Simulation summary

rev-vdW-DF2//r2SCAN+rVV10 predicts that the reaction SiH3Cl(g) → SiH2Cl* + H* (dissociative adsorption) at the two atoms of the upper terrace's last dimer (bare Si and bare Si) on clean Si(001)-(2×1) terraces separated by rebonded SB steps (surface supercell of 4.73 nm²) (remark: not checked against measurements; the steps were kept buckled, though a level form with spins is lower in some methods) has an adsorption energy before reaction (negative if bound) of -0.38 eV and a reaction energy (from the separated reactants to the product) of -1.97 eV.